First-principles data

According to HSE, a Pb-on-B substitution in c-BAs has a nearest-neighbour distance dNN of Pb (neighbour: As), charge +1 of 2.44 Å and an off-center displacement of Pb (charge state +1) of 0.07 Å.